Compound  Symmetry  Case  Functional  Result
GaAlB2N4  Pm  -  DFT-PBEsol  lowest optical phonon frequency at Γ (imaginary shown as negative) 201.0 1/cm; average high-frequency dielectric constant 5.128; orientationally averaged refractive index in the long-wavelength limit 2.265
MoNi3  Pmmm  -  DFT-r2SCAN  lowest optical phonon frequency at Γ (imaginary shown as negative) 111.8 1/cm
Pd3Se2  #155  2.5 GPa  DFT-PBEsol  lowest optical phonon frequency at Γ (imaginary shown as negative) 125.0 1/cm
Ga3AsSb2  #119  -  DFT-r2SCAN  lowest optical phonon frequency at Γ (imaginary shown as negative) 57.10 1/cm; lattice thermal conductivity at 300 K, averaged over x, y and z 22.98 W/m·K; 300 K lattice thermal conductivity (LTC) transverse to the c axis 24.66 W/m·K; lattice thermal conductivity parallel to c (300 K) 19.60 W/m·K; κl,avg (300 K, no isotope scattering) 23.45 W/m·K
Ni4Zn3Al  I4/mmm  at 2.5 GPa  HSE03  lowest optical phonon frequency at Γ (imaginary shown as negative) 161.2 1/cm
VW2Mo5  #139  -  DFT-HSE06  lowest optical phonon frequency at Γ (imaginary shown as negative) 145.4 1/cm
graphite (C)  P63/mmc  -1% uniaxial strain along [1-100]  vdW-DF3-opt1  lowest optical phonon frequency at Γ (imaginary shown as negative) 48.24 1/cm
NiGaP  #216  -  AM05  lowest optical phonon frequency at Γ (imaginary shown as negative) 220.5 1/cm
ordered In0.5Ga0.5As0.5Sb0.5  #156  -  DFT-r2SCAN  lowest optical phonon frequency at Γ (imaginary shown as negative) 38.31 1/cm
PtSnTe3S  #156  uniaxial strain ε = -1% along [11-20]  r2SCAN+D3(BJ)  lowest optical phonon frequency at Γ (imaginary shown as negative) 26.85 1/cm
Co5In  #189  -  SevenNet-0 (machine-learned potential)  lowest optical phonon frequency at Γ (imaginary shown as negative) 105.3 1/cm
Cs2KCuF6  #225  (111) in-plane biaxial strain of -2.4%  DFT-PBEsol  lowest optical phonon frequency at Γ (imaginary shown as negative) 60.79 1/cm